{"compound": "bare (110) face of molybdenum", "system": "reaction Ru(EtCp)2 → C14H17Ru* + H* (by C-H scission; Ru(EtCp)2 = bis(ethylcyclopentadienyl)ruthenium) at a full inhibitor layer of bis(dimethylamino)dimethylsilane (bound by SiMe2(NMe2)2 → SiC6H17N2* + ½ H2; 2.0 per nm²), slab cell with a surface area of 1.54 nm²", "method": "r2SCAN+rVV10", "remark": "not checked against measurements; the inhibitors move aside, over an unknown barrier", "E(adsorbed products) − E(separated reactants) [eV]": -0.93}
{"compound": "amorphous SiO2 with 1.4 free OH per nm²", "system": "etch step (*O)3Si(OH) + HF(g) + HF(g) → (*O)3SiF + HF(g) + H2O(g) (HF replacing OH, with a second HF as the proton's relay), at the Si that starts bonded to O at 1.62, O at 1.64, O at 1.64 and O at 1.66 Å, whose 1.62 Å bond breaks, 1.45 nm² cell", "method": "HSE06-D3(BJ)//r2SCAN+rVV10", "remark": "not checked against measurements; one patch of a glass that a learned potential made; one site of one small amorphous model; other bonds change too; the surface is metastable, as it has a lower form", "overall reaction energy (isolated reactants to isolated products) [eV]": -0.38, "ΔE_rxn from isolated reactants to adsorbed products (before desorption) [eV]": -1.10, "energy to remove the two co-adsorbed product molecules to the gas phase [eV]": 0.72}
{"compound": "bond scission of adsorbed SiHF₂ that gives SiHF* and F* on iridium (211)", "method": "rev-vdW-DF2", "remark": "not checked against measurements", "ΔEr (each adsorbed species calculated separately) [eV]": 0.33}
{"compound": "bond scission of adsorbed BF₂ that gives BF* and F* on tungsten (110)", "method": "r2SCAN+rVV10//rev-vdW-DF2", "remark": "not checked against measurements", "ΔEr (each adsorbed species calculated separately) [eV]": -0.65}
{"compound": "surface reaction Mo((CH₃)₃CNH)(NH₂)(ads) → Mo(NH₂)(ads) + (CH₃)₃CNH(ads) on Mo/N-terminated β-Mo₂N(001)", "method": "optB88-vdW//rev-vdW-DF2", "remark": "this method puts whole depositions too far uphill; the program warned about an electronic state", "ΔEr (each adsorbed species calculated separately) [eV]": 0.93}
{"compound": "OH-covered a-InGaZnO₄ with 6.9 OH nm⁻²", "system": "reaction O-H* + O-SiH2(NEt2)* → (O)2SiH2* + HNEt2 (later ligand exchange; following O-H* + SiH2(NEt2)2 → O-SiH2(NEt2)* + HNEt2; the grafted Si is bonded to one O of the surface), lateral cell area of 1.16 nm²", "method": "r2SCAN+rVV10", "remark": "not checked against measurements; may be largely strain; one patch of a glass that a learned potential made", "reaction energy including product desorption [eV]": 1.61, "reaction energy with products still adsorbed [eV]": 0.61, "ΔE_des of the gaseous product [eV]": 1.00}
{"compound": "bare Ru(0001)", "system": "reaction Hf(NEtMe)4 → C12H31HfN4* + H* (by C-H scission; Hf(NEtMe)4 = tetrakis(ethylmethylamido)hafnium) at a full inhibitor layer of (dimethylamino)trimethylsilane (bound by SiMe3(NMe2) → SiC5H14N* + ½ H2; 1.9 per nm²), 1.57 nm² cell", "method": "rev-vdW-DF2//r2SCAN+rVV10", "remark": "not checked against measurements; the inhibitors move aside, over an unknown barrier", "E(adsorbed products) − E(separated reactants) [eV]": -0.52}
{"compound": "reaction Al(CH3CH(CH2)CH3)2(iPr-amd)* → Al(CH3CH(CH2)CH3)(iPr-amd)* + CH3CH(CH2)CH3* on Al/Co-terminated CoAl(110)", "system": "iPr-amd: N,N'-diisopropylacetamidinate", "method": "rev-vdW-DF2", "remark": "this method puts whole depositions too far uphill", "ΔEr (each adsorbed species calculated separately) [eV]": -1.05}
{"compound": "amorphous HfO₂ film surface with an areal OH density of 6.7/nm²", "system": "reaction [C6H5S]* + HfCl4 → Cl* + [C6H5S]HfCl3 at a full inhibitor layer of benzenethiol (bound by PhSH + OH* → C6H5S* + H2O; 4.2 per nm²), less one molecule per cell,, slab cell with a surface area of 1.19 nm²", "method": "HSE06-D3(BJ)//r2SCAN+rVV10", "remark": "not checked against measurements; in the adsorbed product the ligand only bridges to the surface; one patch of a glass that a learned potential made", "E(adsorbed products) − E(separated reactants) [eV]": -1.07}
{"compound": "otherwise clean Si0.75Ge0.25(001)-2×1, strained to the lattice of Si (−1.0%)", "system": "reaction H* + H* → H2(g) (recombinative desorption) at neighbouring atoms of two dimers in one row (Si-H and Ge-H), 2.36 nm² cell", "method": "r2SCAN+rVV10", "remark": "not checked against measurements; one random arrangement of the alloy", "reaction energy including product desorption [eV]": 1.31, "reaction energy with products still adsorbed [eV]": 1.25, "ΔE_des of the gaseous product [eV]": 0.06}
{"compound": "bond scission step Ni(CH₂CHCH₂)* → Ni(CH₂CHCH)* + H* on the Al/Ni-terminated (110) facet of NiAl decorated with Al adatoms at 12.8 nm⁻²", "system": "lateral cell area: 0.94 nm²", "method": "rev-vdW-DF2", "remark": "this method puts whole depositions too far uphill", "ΔEr (each adsorbed species calculated separately) [eV]": 0.71}
{"compound": "the reaction AlBr2Cl* → AlBr2* + Cl* on Al-terminated γ-TiAl(110)", "method": "r2SCAN+rVV10//rev-vdW-DF2", "remark": "this method puts whole depositions too far uphill; the slab's lower magnetic state isn't used", "ΔEr (each adsorbed species calculated separately) [eV]": 0.15}
{"compound": "the reaction Ta(NH3)Br3* → Ta(NH2)Br3* + H* on N-terminated ε-TaN(10-11)", "method": "RPBE//rev-vdW-DF2", "remark": "this method puts whole depositions too far uphill", "ΔEr (each adsorbed species calculated separately) [eV]": -0.96}
{"compound": "HCN* → CH* + N* on Co/Si-terminated CoSi(100)", "method": "rev-vdW-DF2", "remark": "not checked against measurements", "ΔEr (each adsorbed species calculated separately) [eV]": 0.10}
{"compound": "bond scission of adsorbed CH₃CH(CH₃)N that gives CH₃C(CH₃)N* and H* on nickel (111)", "method": "r2SCAN+rVV10//rev-vdW-DF2", "remark": "not checked against measurements", "ΔEr (each adsorbed species calculated separately) [eV]": -0.18}
{"compound": "the reaction CoH(PF3)2* → Co(PF3)2* + H* on Co(0001)", "method": "RPBE//rev-vdW-DF2", "remark": "this method puts whole depositions too far uphill; a bond is so stretched that an adsorbate may be little more than its pieces; a ligand is bound by another atom than usual", "ΔEr (each adsorbed species calculated separately) [eV]": 0.05}
{"compound": "the reaction Al(Me-amd)(CH3)2* → Al(CH3)2* + Me-amd* on Al/Rh-terminated RhAl(110)", "system": "Me-amd: N,N'-dimethylacetamidinate", "method": "RPBE//rev-vdW-DF2", "remark": "this method puts whole depositions too far uphill", "ΔEr (each adsorbed species calculated separately) [eV]": -0.09}
{"compound": "Al₂O₃ (amorphous)", "system": "reaction Al-O + H2O → Al-OH + H-O of one molecule with one Al-O bond, bond selected as typical, Al–O distance 1.79 Å, first shell of 4 O for the attacked Al and 3 Al for the leaving O, Al–O–Al angles involving the bond 125°, 134°", "method": "rev-vdW-DF2 on r2SCAN+rVV10 geometries", "remark": "the same calculation in r2SCAN+rVV10 missed its lab check on reaction energies; a learned potential made the glass; other bonds change too; the search is unsure in glasses with a metal; the attacked bond doesn't fully break", "reaction energy relative to the gas-phase molecule and the pristine glass (negative = exothermic) [eV]": 0.70}
{"compound": "surface reaction SiFI₂* → SiI₂* + F* on the Ni-terminated δ-Ni₂Si(100) surface (axes b < a < c)", "method": "optB88-vdW//rev-vdW-DF2", "remark": "not checked against measurements; a bond is so stretched that an adsorbate may be little more than its pieces", "ΔEr (each adsorbed species calculated separately) [eV]": 0.53}
{"compound": "the reaction Si2H6* + F* → SiH3SiH2* + HF* on Si-terminated MnP-type RhSi(011) (axes b < a < c)", "method": "rev-vdW-DF2", "remark": "not checked against measurements; an adsorbate has partly split", "ΔEr (each adsorbed species calculated separately) [eV]": 0.50}
{"compound": "reaction Al(hfac)I* → Al(hfac)* + I* on Al-terminated θ-CuAl2(001)", "system": "hfac: hexafluoroacetylacetonate", "method": "rev-vdW-DF2", "remark": "this method puts whole depositions too far uphill", "ΔEr (each adsorbed species calculated separately) [eV]": 0.62}
{"compound": "surface reaction (CH₃)₂NNH₂_ads → N(CH₃)₂_ads + NH₂_ads over Cu(111)", "method": "rev-vdW-DF2", "remark": "not checked against measurements", "ΔEr (each adsorbed species calculated separately) [eV]": -0.48}
{"compound": "elementary step *Al(C₂H₅) + *H → *Al + *C₂H₆ on the Al-terminated (100) surface of RuAl", "method": "optB88-vdW//rev-vdW-DF2", "remark": "this method puts whole depositions too far uphill", "ΔEr (each adsorbed species calculated separately) [eV]": -0.26}
{"compound": "the reaction MoF5* → MoF4* + F* on Si-terminated hexagonal MoSi2(10-11)", "method": "optB88-vdW//rev-vdW-DF2", "remark": "this method puts whole depositions too far uphill; the surface itself rearranges", "ΔEr (each adsorbed species calculated separately) [eV]": -0.57}